Computed values

1. K<sub>3</sub>Cu<sub>3</sub>P<sub>2</sub> [R-3m], neutral Cu-on-P antisite, 32-atom supercell: DFT-r2SCAN mean outward shift of the defect site's first shell of neighbours 0.101 Å, largest shift of a host atom 0.474 Å
2. Nb<sub>2</sub>Cu<sub>3</sub>Al [P6<sub>3</sub>/mmc], (10-10) slab, 12.8 Å thick film: HSE12s work function 3.74 eV
3. Ni2AuIn [P4/mmm], Ag substituting for Au, 1 in 8: rMS-RPBEl (remark: doubtful: the average over energy may be far from the value at the Fermi level itself, and can even change the other way) density of states within about 0.4 eV of the Fermi level 0.614 states/eV per atom
4. TaNb3V2C3 [P3m1], neutral C vacancy (next to 3 Ta and 3 V), 36-atom cell, from the pure elements: DFT-HSE06 (remark: doubtful: it includes the strain energy of another functional's geometry) formation energy 3.32 eV
5. Co<sub>7</sub>Ge<sub>2</sub>Si<sub>2</sub> [P-6m2], neutral Co-on-Si antisite, vs. pure elements, 33 atoms/cell: DFT-PBEsol formation energy 2.15 eV
6. L-Mg<sub>2</sub>NF, (0 0 1) slab, 5.0 Å thick film: MS-B86bl ionization energy 3.71 eV
7. Sn<sub>4</sub>GeTe<sub>5</sub> [I4], (1 0 0) slab, 4.9 Å thick film: DFT-HSE06 surface energy 0.23 J/m²
8. Zr<sub>5</sub>RuCo<sub>4</sub> [P4/mmm], (1 1 0) slab, 6.7 Å thick film: r²SCAN+rVV10 work function 4.13 eV
9. MgCd<sub>2</sub>HgSe<sub>4</sub> [I-42m]: DFT (LDA) volume 27.2 Å³ per atom
10. Zr<sub>8</sub>N<sub>2</sub>O<sub>3</sub> [C2/m]: DFT-PBEsol formation energy -1.89 eV per atom
11. orthorhombic TlO<sub>4</sub>Cl [Pnma], (0 0 1) slab, 11.2 Å thick film: r²SCAN+rVV10 electron affinity 2.19 eV
12. Ti4CuZn [P4/mmm]: DFT-r2SCAN volume 15.6 Å³ per atom
13. Ca<sub>2</sub>AuO<sub>2</sub>Br [R-3m]: DFT-r2SCAN electron effective mass 0.56 electron masses
14. Co<sub>2</sub>Al [Cmmm]: PET-OMat-S (machine-learned potential) volume 11.4 Å³ per atom
15. Sc<sub>4</sub>InAlN<sub>6</sub> [P3m1], substitutional Cd on the In site, 1 of 4 replaced: DFT-PBEsol substitution energy 1.62 eV
16. CaY<sub>3</sub>Zr<sub>2</sub>N<sub>6</sub> [C2/m]: DFT-r2SCAN volume 13.6 Å³ per atom